{"compound": "a regular Si-Si bond with added 2 H near the interface of SiO2 on Si(001)", "system": "0.2 Å into the amorphous SiO2 from interface 2", "method": "TASK", "remark": "one site in one model; one charge is only metastable; the passivant doesn't stay bonded at the defect; the defect moves or rebonds away from this site; the same calculation in HSE06 missed its lab check", "E(+2/+1) − E_V, with E_V of Si [eV]": -0.38, "E(+1/0) − E_V, with E_V of Si [eV]": -2.14}